DFT results

formula; system; method; remark; mean cation Bader charge Q_B in cation layer 1 from the surface, averaged over the upper and lower faces [e]; mean cation Bader charge Q_B in cation layer 2 from the surface, averaged over the upper and lower faces [e]; mean cation Bader charge Q_B in cation layer 3 from the surface, averaged over the upper and lower faces [e]; mean cation Bader charge Q_B in cation layer 4 from the surface, averaged over the upper and lower faces [e]
isolated slab with 8 metal-atom layers built from bulk P42/nmc HfO2 in the (112) orientation; indexed on a 3.6 × 3.6 × 5.2 Å cell, with 3 H2O taken up on each face per 36 Å² cell; r2SCAN+rVV10; "not checked against measurements; it may have no barrier to the lower form; only metastable"; 2.66; 2.67; 2.67; 2.67